Q³ α-cristobalite SiO2(101) surface (4.9 SiOH nm⁻²), band of the antisymmetric deformation of CH3 bonded to Si (4 modes per cell) at the reacting site after the step O-H* + SiMe3(NC4H8) → O-SiMe2(NC4H8)* + CH4, cell covering 1.6 square nanometres by r²SCAN+rVV10 (remark: not checked against measurements; the product may have lower forms) -> out-of-plane IR intensity per cell 6.1 km/mol